{"compound": "BaPdGeSi2", "space_group": "I4mm", "system": "(100) surface, 8.8 Å film", "method": "rev-vdW-DF2", "specific surface energy [J/m^2]": 0.90}
{"compound": "tetragonal Sb1 Ta1 Ti1(001) slab", "space_group": "#139", "system": "slab thickness = 7.1 Å", "method": "vdW-DF-cx", "remark": "doubtful: it includes the strain energy of another functional's geometry", "specific surface energy [J/m^2]": 1.00}
{"compound": "IrCo4Ag3", "space_group": "P3m1", "system": "(11-20) surface, 4.0 Å film", "method": "SevenNet-l3i5 (machine-learned potential)", "specific surface energy [J/m^2]": 1.66}
{"compound": "tetragonal Ca1 Cu4 Mg2(100) slab", "space_group": "#139", "system": "slab thickness = 9.9 Å", "method": "HSE06", "remark": "doubtful: it includes the strain energy of another functional's geometry", "specific surface energy [J/m^2]": 1.11}
{"compound": "tetragonal La4 Mg5 Y1(101) slab", "space_group": "#123", "system": "slab thickness = 11.4 Å", "method": "PET-OMat-S (machine-learned potential)", "specific surface energy [J/m^2]": 0.77}
{"compound": "cubic cadmium hexafluorozirconate(001) slab", "space_group": "#225", "system": "slab thickness = 16.9 Å", "method": "WC", "remark": "doubtful: it includes the strain energy of another functional's geometry", "specific surface energy [J/m^2]": 0.29}
{"compound": "orthorhombic Ge6 Mo1 Ti2(001) slab", "space_group": "#21", "system": "slab thickness = 13.4 Å", "method": "r2SCAN", "specific surface energy [J/m^2]": 1.57}
{"compound": "Y2Fe2CSn2", "space_group": "C2/m", "system": "(010) surface, 8.1 Å film", "method": "r2SCAN", "remark": "doubtful", "specific surface energy [J/m^2]": 1.36}
{"compound": "orthorhombic Fe2 Mn1 Ni3(010) slab", "space_group": "#38", "system": "slab thickness = 3.4 Å", "method": "MEAM (force field)", "specific surface energy [J/m^2]": 2.02}
{"compound": "tetragonal Rh2 Ta1 Zn1(100) slab", "space_group": "#139", "system": "slab thickness = 6.1 Å", "method": "BLYP", "remark": "doubtful: it includes the strain energy of another functional's geometry", "specific surface energy [J/m^2]": 1.57}
{"compound": "trigonal Ag1 Ga2 Pd2 Sc1(10-10) slab", "space_group": "#164", "system": "slab thickness = 7.6 Å", "method": "r²SCAN+D3(BJ)", "specific surface energy [J/m^2]": 1.76}
{"compound": "Zn3SSe2", "space_group": "Cc", "system": "(010) surface, 5.9 Å film", "method": "Stillinger-Weber (force field)", "specific surface energy [J/m^2]": 1.04}
{"compound": "tetragonal Ca4 Mg1(110) slab", "space_group": "#87", "system": "slab thickness = 13.6 Å", "method": "PBEsol", "specific surface energy [J/m^2]": 0.55}
{"compound": "rhombohedral potassium sulfhydrate(11-20) slab", "space_group": "#160", "system": "slab thickness = 9.8 Å", "method": "r²SCAN+rVV10", "remark": "doubtful: it includes the strain energy of another functional's geometry", "specific surface energy [J/m^2]": 0.30}
{"compound": "orthorhombic Ca2 Cu1 Pd2(100) slab", "space_group": "#71", "system": "slab thickness = 6.4 Å", "method": "HSE06", "remark": "doubtful: it includes the strain energy of another functional's geometry", "specific surface energy [J/m^2]": 0.98}
{"compound": "tetragonal Cu4 Ni4 Rh1(001) slab", "space_group": "#139", "system": "slab thickness = 5.3 Å", "method": "HSE06", "remark": "doubtful: it includes the strain energy of another functional's geometry", "specific surface energy [J/m^2]": 1.08}